Calculated properties

With HSE06+D3(BJ), we obtain for Bi substituting for Se in InGa3Te3Se [P3m1] (1 in 4) (remark: doubtful: it includes the strain energy of another functional's geometry) a substitution energy of 2.31 eV.
With PET-OMat-S (machine-learned potential), we obtain for the point defect Ge_Si (site 3 of 3) in Ca4Au5Si3 [Cm] (1 in 9) a substitution energy of -0.13 eV.
Calculations on the point defect Ta_Fe in tetrataenite (NiFe) (1 in 16) with SevenNet-l3i5 (machine-learned potential) yield a substitution energy of -0.60 eV.
With LDA, we obtain for the point defect Ge_Sb (site 3 of 4) in Sb2S3 (antimony sulfide) [P-1] (1 in 16) (remark: doubtful: it includes the strain energy of another functional's geometry) a substitution energy of 0.70 eV.
With PBEsol, we obtain for the point defect Sn_In (site 1 of 5) in In5AlN4As2 [P3m1] (1 in 15) a substitution energy of 0.42 eV.
Calculations on the point defect Ni_Ir (next to 10 Ir and 2 Mo) in MoIr7 [Fm-3m] (1 in 28) with SevenNet-0 (machine-learned potential) yield a substitution energy of 0.16 eV.
Calculations on the point defect Ga_Cd (site 1 of 3) in Cd3SbBr3 [Pm] (1 in 12) with MACE-MPA-0+D3(BJ) (machine-learned potential) yield a substitution energy of 0.48 eV.
With r2SCAN+rVV10, we obtain for Cr substituting for Ti (site 1 of 2) in D024 TiPd3 [P63/mmc] (1 in 12) a substitution energy of 1.90 eV.
With vdW-DF3-opt2, we obtain for the point defect Bi_Te in Cu2CdGeSe2Te2 [Fmm2] (1 in 8) (remark: doubtful: it includes the strain energy of another functional's geometry) a substitution energy of 1.04 eV.
With PET-OMat-S+D3(BJ) (machine-learned potential), we obtain for the point defect Hg_Al (site 2 of 2) in GaAl3N4 [P-4m2] (1 in 24) a substitution energy of 6.44 eV.
With r2SCAN+D4, we obtain for the point defect Ga_Cd (site 1 of 5) in Cd5ZnS5Te [P3m1] (1 in 20) a substitution energy of 1.10 eV.
With SCAN, we obtain for S substituting for C in Hf2Ti2CN3 [P4/mmm] (1 in 4) (remark: doubtful: it includes the strain energy of another functional's geometry) a substitution energy of 0.45 eV.